DFT results

We ran r2SCAN+rVV10//rev-vdW-DF2 on SiCl2F2(ads) → SiClF2(ads) + Cl(ads) on Si-terminated TaSi2(10-12) (remark: the same calculation in rev-vdW-DF2 missed its lab check) and found that its E_a from the adsorbed reactant is 0.71 eV and its apparent activation energy relative to the gas-phase reactant is 0.36 eV. When GaEt3 adsorbed on Si(100)-(2×1), with one Cl on each dimer atom (molecularly adsorbed at 0.85 per nm²) is calculated with r2SCAN+rVV10 (remark: at best metastable, as a reacted form is lower in r2SCAN+rVV10), the closest-contact distance between adsorbate Ga and surface Cl atoms not bonded to each other is 3.01 angstrom and the largest change in gallium-carbon bond length on adsorption is 0.010 angstrom. We ran HISS on a C dangling bond (backed by three C, a C on a Si site of the top layer) near the interface of SiO2 on the polar faces of 4H-SiC (model 4) (0.9 Å into the 4H-SiC from interface 1, the Si face, (0001), of 4H-SiC against SiO2, total charge 0, reaction: C• + H2 → C-H + H) (remark: one path at one site in one model; the same calculation in HSE06 missed its lab check) and found that its ΔE_IS vs. DB⁰ + H2(g) is 0.16 eV, its relative energy of the transition state (zero: separated neutral dangling bond and H2 gas molecule) is 0.78 eV, its energy of the reaction-path end point relative to the neutral dangling bond and H2 at infinite separation is 0.50 eV and its reaction energy from isolated reactants to isolated products is 0.39 eV. We ran PBEsol on HSE06 geometries on V_Ga in beta-gallium oxide (charge +2, spin 3/2, on the Ga site with 4 O at a mean 1.84 Å, about C1 symmetry, nucleus: Ga with 6 O at 1.92 to 2.09 Å, 2.0 Å from the atom with the most spin) (remark: a lower, rearranged state exists; the state is in doubt; the ground state is unsure; the isotropic part lacks core polarization) and found that its ⁶⁹Ga isotropic hyperfine coupling is -29.2 MHz and its axial hyperfine coupling constant b of ⁶⁹Ga (with A∥ = a + 2b) is -0.20 MHz. We ran r2SCAN+rVV10//rev-vdW-DF2 on MoOF2* → MoOF* + F* on Mo(111) (remark: the same calculation in rev-vdW-DF2 missed its lab check) and found that its E_a from the adsorbed reactant is 0.32 eV. When IrCl* + H* -> Ir* + HCl* on iridium(111) is calculated with RPBE//rev-vdW-DF2 (remark: only an estimate, as no saddle converged; the top lies below the separated reactants or products), the E_act vs. separately adsorbed reactants is 1.97 eV. When tetragonal Cu8BaAs4 [I4/m, tetragonal] (r2SCAN-relaxed structure) is calculated with r2SCAN + spin-orbit coupling + Boltzmann transport with a constant mean free path (remark: the same calculation in r2SCAN missed its lab check; so anisotropic that a polycrystal's value can lie far from the mean), the low-field ordinary Hall constant at 295 K for a field applied along the a direction (positive if hole-like) is 4.30 ×10⁻¹⁰ m³/C, the ordinary Hall coefficient R_0 in the low-field limit (T = 295 K, H ∥ c, negative for electrons) is 3.94 ×10⁻¹⁰ m³/C and the direction-averaged ordinary low-field Hall coefficient R_H at 295 K (negative for electrons) is 4.18 ×10⁻¹⁰ m³/C. We ran LAK on r2SCAN geometries on an O atom (bonded to 2 In, 1 Ga and 1 Zn; 3.86 Å from the defect) at interstitial H (charge -1; as a hydroxyl; nearest metals In at 2.6 Å, In at 2.7 Å, Zn at 2.8 Å, Ga at 2.8 Å and Zn at 3.2 Å) in amorphous In-Ga-Zn-O (In:Ga:Zn = 2:1:1) (remark: such values missed their lab check; a learned potential made the glass; it may ionize in a larger cell; metals trap two of the electrons, and in HSE06 such forms are almost never as stable as charge +1; the sign means little, as η is near 1) and found that its electric quadrupole coupling constant C_Q of the O-17 nucleus is -2.21 MHz. When the gas-phase addition reaction of WOF4 with NH3 giving W(NH2)(OH)F4 is calculated with PBE0-D3(BJ)//ωB97X-D3(BJ) (ωB97X-V for some structures) (remark: not checked against measurements), the ΔH‡ (298 K, singlet path, vs. separated reactants) is 99.1 kJ/mol. When gaseous Rh(Me-amd)(C2H4)2 (name: (N,N'-dimethylacetamidinato)bis(ethylene)rhodium) is calculated with r2SCAN-D4//ωB97X-D3(BJ) (remark: not checked against measurements), the first vertical ionization energy is 6.97 eV, the first adiabatic ionization energy is 6.53 eV, the adiabatic electron affinity EA_ad is 0.20 eV and the vertical photodetachment energy of the anion is 2.11 eV. When the reaction Si2H6* → 2 SiH3* on Si-terminated NiSi2(111) precovered with 3.3 acac per nm² (1.54 nm² cell, acac: acetylacetonate) is calculated with rev-vdW-DF2 (remark: this method missed its lab check on clean surfaces' barriers; the clean surface's cell may differ in width), the transition-state energy relative to that on the clean surface, both referenced to the gas phase is 0.55 eV. When an isolated slab of 5 cation layers cleaved from bulk rutile TiO2 (P42/mnm) along the (100) plane (clean surface) is calculated with r2SCAN+rVV10 (remark: not checked against measurements), the average bond length in cation layer 1 from the surface (averaged over both surfaces) is 1.885 angstrom, the average bond length in cation layer 2 from the surface (averaged over both surfaces) is 1.942 angstrom and the average bond length in cation layer 3 from the surface (averaged over both surfaces) is 1.956 angstrom. We ran vdW-DF2 on N2O on the 0.25 ML hcp-O (2×2) precovered Ru(0001) surface (coverage 0.99 per nm², reacted: split into N2 (on Ru) and O (on Ru), 1 N-O bond opened) (remark: not checked against measurements; other products may be lower) and found that its reactive adsorption energy relative to the gas-phase molecule (negative = exothermic) is -3.45 eV. When the reaction W(C2H5)Cl4* → W(C2H4)Cl4* + H* on W(110) is calculated with harmonic transition-state theory on optB88-vdW//rev-vdW-DF2 (remark: the same calculation in rev-vdW-DF2 missed its lab check on barriers), the log10 of the forward rate constant in s⁻¹ at 200 °C is 3.5, the log10 of the forward rate constant in s⁻¹ at 300 °C is 5.0, the log10 of the forward rate constant in s⁻¹ at 400 °C is 6.1 and the 300 °C reverse rate constant per site at unit coverages, log10(k/s⁻¹) is -2.0. We ran transition-state theory on RPBE//r2SCAN+rVV10 on the ligand transfer F* + SiCl4 → Cl* + SiFCl3, which hands Cl to a top Si atom (originally bonded to 3 O and 1 F) on a-SiO2 surface, F surface density 4.1 nm⁻² (1.45 nm² slab cell) (remark: r2SCAN+rVV10 missed its lab check on barriers; one patch of a glass that a learned potential made) and found that its log10 of the reaction rate per free site (s⁻¹) from the gas at 1 Torr and 150 °C is -28.6, its log10 of the reaction rate per free site (s⁻¹) from the gas at 1 Torr and 250 °C is -23.0 and its log10 of the reaction rate per free site (s⁻¹) from the gas at 1 Torr and 350 °C is -19.1. We ran PBEsol on the interface between bcc Mo(110) and CsCl-structured RuSi(110) (stack given from the bottom upwards, 11:6 matched surface cells, coherency strain up to 1.8%, azimuthal misorientation 9° between successive crystals' close-packed rows) (remark: the same calculation in r2SCAN missed its lab check; an idealized interface) and found that its Mo/RuSi work of adhesion, Mo lower and RuSi upper is 4.17 J/m2. We ran rev-vdW-DF2 on the reaction CH2NCH* → CHNCH* + H* on Si-terminated CoSi2(111) (remark: not checked against measurements) and found that its reaction energy for separately adsorbed reactants and products is 0.10 eV. When gaseous IrOF2 (name: difluorooxoiridium) is calculated with binary-encounter-Bethe (BEB) theory on Hartree-Fock orbitals with an ωB97M-V threshold (remark: not checked against measurements; Hartree-Fock's electronic state may differ from DFT's), the peak electron-impact total ionization cross section (TICS) is 7.38 Å² and the electron energy at the ionization cross section maximum is 108 eV. We ran r2SCAN-D4/SMD//B3LYP-D4 with 12 explicit outer waters on the binding of the C3H6NO3⁻ anion to [Ni(H2O)6]²⁺ yielding [Ni(C3H6NO3)(H2O)4]⁺ + 2 H2O in water (ligand, in any protonation state: L-serinate) (remark: the same calculation in ωB97M-V/SMD missed its lab check; the method's mean absolute error on like measurements is 1.9 log units) and found that its log10 of the association constant at 25 °C is 11.5. We ran RPBE//r2SCAN+rVV10 on the etch step *Al + *OH + HCl(g) → *Al-Cl + H2O(g) (HCl turning OH into H2O) on amorphous Al2O3 surface bearing 7.2 OH per square nanometre (1.11 nm² slab cell) (remark: not checked against measurements; a higher saddle may lie on the way; one patch of a glass that a learned potential made; the saddle covers only a later part of the step; the surface is metastable, as it has a lower form) and found that its energy barrier from the start of the reaction path is 0.35 eV, its transition-state energy vs. reactants at infinite separation is -0.06 eV and its overall activation energy with desorption included, taken as the largest climb from any state to a later one is 0.35 eV. We ran ωB97M-V//ωB97X-D3(BJ) on gaseous NCl2Br (name: bromodichloroamine) and found that its Cl 3p component of the MO emptied upon vertical ionization is 35 %, its N 2p component of the MO emptied upon vertical ionization is 34 %, its Br 4p component of the MO emptied upon vertical ionization is 23 %, its N 2s component of the MO emptied upon vertical ionization is 7 % and its RMS radius of the vertically ionized orbital is 1.8 angstrom. We ran rev-vdW-DF2//r2SCAN+rVV10 on the reaction Cl* + H* → HCl(g) (recombinative desorption) at an adatom and the nearest rest atom (Ge-Cl and Ge-H) on otherwise clean Ge(111)-2×2 with adatoms (1.66 nm² cell) (remark: not checked against measurements) and found that its reaction energy to the separated products is 1.14 eV, its energy of reaction to the adsorbed products (desorption not included) is 0.88 eV and its desorption energy of the gaseous product is 0.26 eV. We ran r2SCAN+rVV10 with PBEsol's Born charges and ε∞ on anatase TiO2 with 2 La for Ti and 2 Cl for O in 8 formula units (lowest arrangement found, stress-free, space group P-1, the ideal anatase cell's axes a ≤ b, single domain at 0 K and fixed strain) (remark: this method missed its lab check; the anatase cell is probably only metastable; the anatase cell is partly reconstructed) and found that its b-axis relative permittivity between −1 and +1 MV/cm is 24.5, its b-axis polarization induced by an electric field of 1 MV/cm is 2.08 μC/cm2 and its energy-storage density W at E = 1 MV/cm (E ∥ b) is 1.04 J/cm³. When dissociation of adsorbed H2 into 2 adsorbed H atoms on Rh(211) at a H precoverage of 15.0 nm⁻² (slab cell with a surface area of 1.07 nm²) is calculated with rev-vdW-DF2 (remark: this method missed its lab check on clean surfaces' barriers; getting through the layer probably has a higher barrier; it binds differently on the clean surface; the top lies below the separated reactants or products), the transition-state energy relative to that on the clean surface, both referenced to the gas phase is 0.47 eV. We ran B2GP-PLYP-D3(BJ)//ωB97X-D3(BJ) on the gas-phase dissociative ionization e⁻ + Ga(MeCp)Me → GaMe + MeCp⁺ + 2 e⁻ (remark: not checked against measurements; a ground state's spin is unsure) and found that its thermochemical threshold at 0 K is 9.15 eV. We ran HSE06 (relaxed in HSE06) on N on O's site in amorphous In-Ga oxide (In:Ga = 1:5) (at an O site originally bonded to Ga at 1.84 Å, Ga at 1.90 Å, Ga at 1.98 Å, Fermi level at the conduction band minimum, against ½N2 and ½O2) (remark: a learned potential made the glass; not checked against measurements, and a related check on crystals missed; one site in one model) and found that its defect formation energy, q = +1 is 5.47 eV and its defect formation energy, q = 0 is 4.59 eV. When V_Zr in tetragonal ZrSiO4 (zirconium silicate) [I4_1/amd, tetragonal] (q = +1, S = 1/2, approximately C1 symmetry) is calculated with PBEsol on HSE06 geometries (remark: the state is in doubt), the combined contribution of all oxygen atoms to the net spin magnetisation is 1.02 electrons, the combined contribution of all silicon atoms to the net spin magnetisation is -0.01 electrons and the combined contribution of all zirconium atoms to the net spin magnetisation is -0.01 electrons. We ran r2SCAN + a Boltzmann size-effect model on L12 Al3Sc [Pm-3m] ((111) top surface, current along [10-1], single crystal with fully diffuse surfaces) (remark: not checked against measurements; its bulk resistivity comes from a calculation that missed its lab check) and found that its thin-film resistivity at 295 K and 5 nm thickness is 14.4 micro-ohm cm, its thin-film resistivity at 295 K and 10 nm thickness is 10.8 micro-ohm cm and its thin-film resistivity at 295 K and 20 nm thickness is 8.61 micro-ohm cm. When an O atom (bonded to 2 In and 1 Ga; 3.01 Å from the defect) at an O vacancy holding one H (charge +1; as H on metal; the missing O was bonded to 1 In and 2 Ga; nearest metals Zn at 2.0 Å, In at 2.3 Å, Ga at 2.7 Å, Ga at 3.1 Å and Ga at 3.4 Å) in amorphous In-Ga-Zn-O (In:Ga:Zn = 1:4:1) is calculated with r2SCAN (remark: such values missed their lab check; a learned potential made the glass; includes a lasting rearrangement of the glass), the electric quadrupole coupling constant C_Q of the O-17 nucleus is 5.39 MHz and the η (EFG) is 0.71. We ran r2SCAN (VASP) on In_Si at the (4,4) quadruple Shockley stacking fault (4SSF) on (0001) in hexagonal SiC (silicon carbide) [P6_3mc, hexagonal] (4H structure, stacking in Zhdanov notation toward the Si-polar face, net charge -1, ΔE = E(site) − E(bulk h site on the polar fault's lower-energy side)) (remark: not checked against measurements; uncertain by about 0.01 eV from the potential step across the fault) and found that its relative defect energy ΔE at a hexagonal (h) site 0.9 Å from the fault mid-plane towards the anion-polar face is 0.124 eV, its site energy at 1.6 Å from the fault center toward the cation face (cubic stacking) is 0.167 eV, its relative energy of the site in a cubic-stacked layer 3.5 Å from the fault centre towards the anion-terminated face is 0.210 eV, its site energy at 4.1 Å from the fault center toward the cation face (cubic stacking) is 0.153 eV and its relative energy of the site in a cubic-stacked layer 13.5 Å from the fault centre towards the anion-terminated face is 0.286 eV. When gaseous TeO2Br⁺ (singlet, rearranged, cation of: bromodioxotellurium) is calculated with ωB97X-D3(BJ), the E_ZPE is 0.181 eV. When CH2NH on the Al-terminated (110) surface of Al3Ta is calculated with rev-vdW-DF2 (remark: this method missed its lab check), the adsorption energy (negative values indicate binding) is -1.58 eV and the formation energy E_f with respect to gaseous CH4, NH3 and H2 is 0.83 eV.